When In<sub>2</sub>CuSe<sub>4</sub> in I-4, #82 is calculated with r2SCAN+rVV10, the net magnetic moment μ is 0.0 μB/atom.

We ran r2SCAN+D4 on a neutral Se vacancy in Bi3SbSe6 in P21/m and found that its change in net magnetic moment per vacancy is 0.00 Bohr magnetons.

When Al<sub>2</sub>Co<sub>5</sub>Tc in I4/mmm, #139 is calculated with r²SCAN, the equilibrium crystal shape (ECS) elongation is 1.015, the flatness of the Wulff construction is 1, the area-weighted mean surface energy from the Wulff construction is 2.38 J/m², the formation energy of a 5 nm nanoparticle is 0.044 eV/atom and the sphericity of the equilibrium crystal shape is 0.95.

We ran r²SCAN on Mo4N3 in Imm2 and found that its D<sub>calc</sub> is 9.31 g cm⁻³, its decomposition energy (negative if stable) is 2 meV per atom, its cohesion energy is 5.73 eV/atom and its DOS at E<sub>F</sub> is 0.41 per eV per atom.